Computed values

crystal	space group	case	measured	theory	calculated energy gap [eV]
ordered Hf0.5Ti0.5S2	P-3m1	-	-	r2SCAN+rVV10	0.57
15R-ZnS	R3m	+3.6% uniaxial strain along [11-20]	unstrained ZnS (sphalerite, F-43m): band gap = 3.6 eV (at Γ)	HSE12s	3.46